DFT results

hexagonal RbMnI3 (P63/mmc) by TASK -> largest spin moment on one atom 4.507 μB
triclinic Bi4Ta2O11 (P-1), Ru_Ta (site 2 of 2), 1 in every 4 substituted by DFT (r2SCAN) (remark: doubtful: two programs disagree under PBEsol) -> largest spin moment on one atom 1.682 μB